With r2SCAN+rVV10//rev-vdW-DF2, we obtain for cyclo[C(CH2CH3)CH2CH2CH2CH] adsorbed on Ni/Si-terminated NiSi(010) (axes b < a < c) (remark: the same calculation in rev-vdW-DF2 missed its lab check on binding energies) a Gibbs free energy change on adsorption (harmonic) at 200 °C and 10 Pa of -0.84 eV, a Gibbs free energy change on adsorption (harmonic) at 300 °C and 10 Pa of -0.54 eV and a Gibbs free energy change on adsorption (harmonic) at 400 °C and 10 Pa of -0.25 eV. With r2SCAN+rVV10//rev-vdW-DF2, we obtain for CH3CHCH2 adsorbed on Si-terminated NiSi2(111) (remark: the same calculation in rev-vdW-DF2 missed its lab check on binding energies) a Gibbs free energy change on adsorption (harmonic) at 200 °C and 10 Pa of 0.13 eV, a Gibbs free energy change on adsorption (harmonic) at 300 °C and 10 Pa of 0.40 eV and a Gibbs free energy change on adsorption (harmonic) at 400 °C and 10 Pa of 0.68 eV. With r2SCAN+rVV10//rev-vdW-DF2, we obtain for atomic F adsorbed on Si-terminated C49-TiSi2(021) (axes a < c < b) (remark: the same calculation in rev-vdW-DF2 missed its lab check on binding energies) a Gibbs free energy change on adsorption (harmonic) at 200 °C and 10 Pa of -4.11 eV, a Gibbs free energy change on adsorption (harmonic) at 300 °C and 10 Pa of -3.90 eV and a Gibbs free energy change on adsorption (harmonic) at 400 °C and 10 Pa of -3.69 eV. With rev-vdW-DF2, we obtain for Rh(C2H4)2(acac) adsorbed on Rh(111) (acac: acetylacetonate) (remark: this method missed its lab check on binding energies) a Gibbs free energy change on adsorption (harmonic) at 200 °C and 10 Pa of -0.93 eV, a Gibbs free energy change on adsorption (harmonic) at 300 °C and 10 Pa of -0.60 eV and a Gibbs free energy change on adsorption (harmonic) at 400 °C and 10 Pa of -0.28 eV. With r2SCAN+rVV10//rev-vdW-DF2, we obtain for SiH$_{2}$Cl$_{2}$ on Mo(321) (remark: the same calculation in rev-vdW-DF2 missed its lab check on binding energies; some starts fell apart, so it may be short-lived) a Gibbs free energy change on adsorption (harmonic) at 200 °C and 10 Pa of 0.22 eV, a Gibbs free energy change on adsorption (harmonic) at 300 °C and 10 Pa of 0.46 eV and a Gibbs free energy change on adsorption (harmonic) at 400 °C and 10 Pa of 0.70 eV. Calculations on SiH$_{3}$N(CH$_{3}$)$_{2}$ on tetragonal MoSi$_{2}$(112) with Si termination with r2SCAN+rVV10//rev-vdW-DF2 (remark: the same calculation in rev-vdW-DF2 missed its lab check on binding energies) yield a Gibbs free energy change on adsorption (harmonic) at 200 °C and 10 Pa of 0.02 eV, a Gibbs free energy change on adsorption (harmonic) at 300 °C and 10 Pa of 0.30 eV and a Gibbs free energy change on adsorption (harmonic) at 400 °C and 10 Pa of 0.57 eV. Calculations on SiO on Ir(211) with RPBE//rev-vdW-DF2 (remark: the same calculation in rev-vdW-DF2 missed its lab check on binding energies) yield a Gibbs free energy change on adsorption (harmonic) at 200 °C and 10 Pa of -2.07 eV, a Gibbs free energy change on adsorption (harmonic) at 300 °C and 10 Pa of -1.82 eV and a Gibbs free energy change on adsorption (harmonic) at 400 °C and 10 Pa of -1.57 eV. With optB88-vdW//rev-vdW-DF2, we obtain for MoOCl4 adsorbed on Si-terminated Mo3Si(110) (remark: the same calculation in rev-vdW-DF2 missed its lab check on binding energies) a Gibbs free energy change on adsorption (harmonic) at 200 °C and 10 Pa of -2.07 eV, a Gibbs free energy change on adsorption (harmonic) at 300 °C and 10 Pa of -1.78 eV and a Gibbs free energy change on adsorption (harmonic) at 400 °C and 10 Pa of -1.50 eV. Calculations on surface-bound CH$_{3}$I on silicon-terminated NbSi$_{2}$(10-12) with rev-vdW-DF2 (remark: this method missed its lab check on binding energies) yield a Gibbs free energy change on adsorption (harmonic) at 200 °C and 10 Pa of 0.44 eV, a Gibbs free energy change on adsorption (harmonic) at 300 °C and 10 Pa of 0.66 eV and a Gibbs free energy change on adsorption (harmonic) at 400 °C and 10 Pa of 0.88 eV. Calculations on HfI$_{3}$ on Si-terminated HfSi(210) (b < c < a setting) with RPBE//rev-vdW-DF2 (remark: the same calculation in rev-vdW-DF2 missed its lab check on binding energies) yield a Gibbs free energy change on adsorption (harmonic) at 200 °C and 10 Pa of -1.36 eV, a Gibbs free energy change on adsorption (harmonic) at 300 °C and 10 Pa of -1.08 eV and a Gibbs free energy change on adsorption (harmonic) at 400 °C and 10 Pa of -0.79 eV. Calculations on surface-bound HCN on silicon-terminated CoSi$_{2}$(111) with rev-vdW-DF2 (remark: this method missed its lab check on binding energies) yield a Gibbs free energy change on adsorption (harmonic) at 200 °C and 10 Pa of -0.09 eV, a Gibbs free energy change on adsorption (harmonic) at 300 °C and 10 Pa of 0.17 eV and a Gibbs free energy change on adsorption (harmonic) at 400 °C and 10 Pa of 0.43 eV. With optB88-vdW//rev-vdW-DF2, we obtain for Al/Ir-terminated IrAl(110) with adsorbed HCHO (remark: the same calculation in rev-vdW-DF2 missed its lab check on binding energies) a Gibbs free energy change on adsorption (harmonic) at 200 °C and 10 Pa of 0.01 eV, a Gibbs free energy change on adsorption (harmonic) at 300 °C and 10 Pa of 0.28 eV and a Gibbs free energy change on adsorption (harmonic) at 400 °C and 10 Pa of 0.54 eV.